| Formula | Space group | Case | Method | Bulk modulus [GPa] |
|---|---|---|---|---|
| trigonal CaH$_2$Te$_2$ | P-3m1 | - | rVV10 | 15 |
| NiAgCu2 | P2/m | - | SevenNet-0 (machine-learned potential) | 131 |
| cubic Ti$_6$RhPd | Pm-3 | lattice fixed to that of V$_6$RhPd | PBEsol | 274 |
| V8CrRe | C2/m | - | MACE-MPA-0 (machine-learned potential) | 224 |